First-principles data

| formula | space group | system | method | remark | result | observed |
|---|---|---|---|---|---|---|
| Be$_2$B$_2$O$_5$ | Pna2$_1$ | - | r2SCAN meta-GGA | - | volume 7 Å3/atom | - |
| CuPt$_2$Mn$_3$Sb$_3$ | Imm2 | - | r2SCAN meta-GGA | - | mass per unit volume 9.25 g cm⁻³; decomposition energy ΔE$_d$ (compound minus competing phases) -1 meV/atom; cohesive energy 4.08 eV/atom; N(E$_F$) 0.23 per eV per atom | - |
| Sr5SnBr6 | C2/m | - | r²SCAN+rVV10 | - | volume 38 Å3/atom | - |
| MnRbO$_2$ | P$\bar{4}$ | - | r2SCAN meta-GGA | - | mass per unit volume 4.31 g cm⁻³; cohesive energy 4.26 eV/atom; N(E$_F$) 0.21 per eV per atom | - |
| CuAgB$_2$S$_4$ | P222$_1$ | - | HSEsol | - | theoretical minimum direct band gap 2.76 eV; mass per unit volume 4.51 g cm⁻³ | - |
| Ag$_3$Tl$_2$KS$_3$ | R$\bar{3}$c | - | r²SCAN+rVV10 | - | mass per unit volume 6.73 g cm⁻³; decomposition energy ΔE$_d$ (compound minus competing phases) 19 meV/atom; cohesive energy 3.16 eV/atom | - |
| LiSi$_2$B | P2$_1$2$_1$2$_1$ | no spin | r2SCAN meta-GGA | - | theoretical E$_g$ 0.5 eV | - |
| Pb$_3$P$_2$O$_8$ | C2/c | - | r2SCAN meta-GGA | - | mass per unit volume 6.80 g cm⁻³; decomposition energy ΔE$_d$ (compound minus competing phases) -18 meV/atom; cohesive energy 4.99 eV/atom | density = 7.45 g/cm³ |
| CaNaSb | P6$_3$/mmc | - | r²SCAN+rVV10 | - | magnetic moment per atom 0.0 μ_B/atom | - |
| CaRuAl2 | Cmcm | - | r2SCAN meta-GGA | - | shear modulus of elasticity 30 GPa; Young modulus 76 GPa | - |
| FeMn$_2$Ge$_2$ | Pmma | - | r2SCAN meta-GGA | - | formation energy -0.1 eV/atom | - |
| SnNi$_2$Ce$_2$ | Immm | - | r2SCAN meta-GGA | - | magnetic moment per atom 0.4 μ_B/atom | - |
| Co$_2$Y$_3$Si$_3$ | Cmcm | no spin | r2SCAN meta-GGA | - | volume 18 Å3/atom | - |
| SnMo2F8 | Cm | - | r²SCAN+U | - | magnetic moment per atom 0.0 μ_B/atom | - |
| Re2Be3Si | P63/mmc | - | r2SCAN meta-GGA | - | magnetic moment per atom 0.0 μ_B/atom | - |
| BeCo$_2$Fe | Fm$\bar{3}$m | transition: Curie | PBE linear response, Monte Carlo | - | Curie point from linear-response theory 920 K | - |
| Bi$_2$Rh$_2$Sr | I4/mmm | - | r²SCAN+rVV10 | - | volume 25 Å3/atom | - |
| BeCr$_2$B$_3$ | P6$_3$/mmc | - | r2SCAN meta-GGA | - | theoretical E$_g$ 0.0 eV | - |
| Mo2Te3S | P-1 | - | r²SCAN+D4 | - | theoretical E$_g$ 0.0 eV | - |
| Cr$_2$BeF$_7$ | C2/c | - | r²SCAN+U | - | largest local moment 3.04 Bohr magnetons; volume magnetization μ$_{0M}$ 0.48 T; magnetic energy difference ΔE = E$_{other}$ − E$_{FM}$ (lowest-energy other order) 1 meV per magnetic atom | - |
| Ni$_2$BaP$_4$ | C2/m | no spin | r2SCAN meta-GGA | - | mass per unit volume 5.07 g cm⁻³; cohesive energy 4.25 eV/atom; N(E$_F$) 0.33 per eV per atom | - |
| CrMn$_3$MgO$_8$ | Cm | - | derived from the filling of voids (a learned potential's choice of filling) | - | Li intercalation capacity 71 mAh/g | - |
| NbSbTe$_2$ | P$\bar{3}$m1 | - | r²SCAN+rVV10 | the magnetic order is undecided | magnetic moment per atom 0.0 μ_B/atom | - |
| MnSiF$_6$ | P$\bar{3}$1c | - | r²SCAN+U | - | volume 12 Å3/atom | - |